DFT results

Im-3m Nb(110) on Fd-3m HfW2(111), fit 3; r2SCAN+rVV10; work per unit area to separate the interface into two free surfaces: 5.79 J m-2; smallest cross-interface atomic separation: 2.60 angstrom; Φ(film) − Φ(substrate): -0.373 eV
Ia-3 Gd2O3(110) on I4/mcm CsN3(112); r2SCAN+rVV10; work per unit area to separate the interface into two free surfaces: 0.680 J m-2; smallest cross-interface atomic separation: 2.50 angstrom; interface dipole: 0.889 eV
R-3m MgAl2Se4(0001) on P63/mmc WSe2(0001); r2SCAN+rVV10; work per unit area to separate the interface into two free surfaces: 0.251 J m-2; smallest cross-interface atomic separation: 3.67 angstrom; interface dipole: -0.0660 eV
Dy(10-10) (P63/mmc)/La2Si2O7(001) (P21/c) interface; r2SCAN+rVV10 (remark: this method failed a lab check: work of separation); work per unit area to separate the interface into two free surfaces: 1.57 J m-2